Computed values

Cs₃Sn₂(SO₄)₂Cl₃ (C2/m) was studied in r2SCAN, where its C11 equals 27.1 GPa, its C12 equals 11.9 GPa, its C13 equals 12.3 GPa, its C22 equals 52.4 GPa, its C23 equals 11.1 GPa and its C33 equals 32.0 GPa.

TbOsB2 (Pnma) was studied in r2SCAN, where its C11 equals 369 GPa, its C12 equals 94.8 GPa, its C13 equals 139 GPa, its C22 equals 425 GPa, its C23 equals 156 GPa and its C33 equals 381 GPa.

the barium strontium tantalum oxide BaSrTa₂O₇ (Immm) was studied in r2SCAN, where its C11 equals 337 GPa, its C12 equals 77.1 GPa, its C13 equals 77.8 GPa, its C22 equals 347 GPa, its C23 equals 61.3 GPa and its C33 equals 154 GPa.

Co2Ti3P6TeO24 (R3) was studied in r²SCAN+U, where its C11 equals 213 GPa, its C12 equals 94.9 GPa, its C13 equals 56.0 GPa, its C33 equals 127 GPa, its C44 equals 53.8 GPa and its C14 equals -2.2 GPa.

BaMnB₂O₅ (P2₁/c) was studied in r²SCAN+U, where its C11 equals 117 GPa, its C12 equals 58.0 GPa, its C13 equals 57.8 GPa, its C22 equals 148 GPa, its C23 equals 53.5 GPa and its C33 equals 112 GPa.

Within r2SCAN, ordered NiGe₀.₂₅Si₀.₇₅ (P2₁/m) is found to have a C11 of 277 GPa, a C12 of 168 GPa, a C13 of 101 GPa, a C22 of 225 GPa, a C23 of 141 GPa and a C33 of 236 GPa.

Within r2SCAN, Zr5CuZn4 (P4/mmm) is found to have a C11 of 146 GPa, a C12 of 96.8 GPa, a C13 of 103 GPa, a C33 of 145 GPa, a C44 of 63.3 GPa and a C66 of 52.9 GPa.

perovskite ErMnO₃ was studied in r²SCAN+U, where its C11 equals 255 GPa, its C12 equals 162 GPa, its C13 equals 112 GPa, its C22 equals 294 GPa, its C23 equals 129 GPa and its C33 equals 284 GPa.

Within r2SCAN, the vanadium ruthenium silicide V₂RuSi (Ama2) is found to have a C44 of 164 GPa, a C55 of 127 GPa and a C66 of 132 GPa.

Within r²SCAN+U, the strontium tungsten fluoride SrWF₅ (C2/c) is found to have a C46 of -8.7 GPa.

Within r2SCAN, Hf6Co7Al16 (Fm-3m) is found to have a C11 of 247 GPa, a C12 of 92.8 GPa and a C44 of 116 GPa.

V₃O₂F₆ (P-1) was studied in r²SCAN+U, where its C45 equals 0.9 GPa, its C46 equals -3.7 GPa and its C56 equals -9.8 GPa.

the erbium silver selenide ErAgSe₂ (P2₁2₁2₁) was studied in r2SCAN, where its C11 equals 83.1 GPa, its C12 equals 39.4 GPa, its C13 equals 45.5 GPa, its C22 equals 84.7 GPa, its C23 equals 49.6 GPa and its C33 equals 102 GPa.

Within r2SCAN, the Mn-Pd-In compound MnPd₄In (C2/m) is found to have a C44 of 79.8 GPa, a C55 of 43.8 GPa, a C66 of 70.3 GPa, a C15 of 9.1 GPa, a C25 of 6.9 GPa and a C35 of -9.9 GPa.

Within r2SCAN, the Y-Hf-Ni compound Y₃HfNi₈ (R3m) is found to have a C11 of 229 GPa, a C12 of 103 GPa, a C13 of 94.6 GPa, a C33 of 233 GPa, a C44 of 55.4 GPa and a C14 of -10.9 GPa.

Ba₇Sb₄O (C2/m) was studied in r²SCAN+rVV10, where its C44 equals 19.9 GPa, its C55 equals 11.0 GPa, its C66 equals 10.3 GPa, its C15 equals 6.3 GPa, its C25 equals 0.1 GPa and its C35 equals 1.8 GPa.

C₇H₅AlCl₂O₂ (P-1) was studied in r²SCAN+rVV10, where its C11 equals 17.3 GPa, its C12 equals 9.7 GPa, its C13 equals 5.2 GPa, its C22 equals 19.7 GPa, its C23 equals 6.4 GPa and its C33 equals 21.3 GPa.

AlSb₂Se₂Cl₄ (P-1) was studied in r²SCAN+rVV10, where its C45 equals 0.8 GPa, its C46 equals -0.2 GPa and its C56 equals -0.1 GPa.

Within r²SCAN+rVV10, Na₂TlSbCl₆ (R3) is found to have a C15 of -0.6 GPa.

Within r2SCAN, the Mg-Pt-Ga compound Mg₂PtGa₃ (P6₃/mmc) is found to have a C11 of 147 GPa, a C12 of 76.6 GPa, a C13 of 65.5 GPa, a C33 of 204 GPa and a C44 of 45.3 GPa.

the La-Mg-Ag compound La₃Mg₇Ag₄ (C2/m) was studied in r2SCAN, where its C46 equals 0.0 GPa.

Hf4CuSi3 (Pmm2) was studied in r2SCAN, where its C11 equals 222 GPa, its C12 equals 127 GPa, its C13 equals 93.9 GPa, its C22 equals 266 GPa, its C23 equals 82.2 GPa and its C33 equals 315 GPa.

Within r²SCAN+rVV10, C6H13ClN2 (Cmc21) is found to have a C11 of 18.8 GPa, a C12 of 9.6 GPa, a C13 of 8.9 GPa, a C22 of 31.7 GPa, a C23 of 12.8 GPa and a C33 of 17.0 GPa.

La2Pd2Al3 (C2/m) was studied in r2SCAN, where its C44 equals 54.0 GPa, its C55 equals 38.1 GPa, its C66 equals 25.9 GPa, its C15 equals -0.1 GPa, its C25 equals -9.5 GPa and its C35 equals 15.7 GPa.